DFT results

Crystal & Space group & Method & Hole mass (harmonic mean over directions) [m_e] \\
\hline
Ge2Bi2Se5 & #8 & r2SCAN & 0.387 \\
MgPbAsO4F & #15 & mBJ & 2.241 \\